Simulation summary

Mo2V (I4/mmm) was studied in DFT-r2SCAN, where its mean atoms-in-molecules (AIM) charge on V equals 0.68 e and its mean atoms-in-molecules (AIM) charge on Mo equals -0.34 e.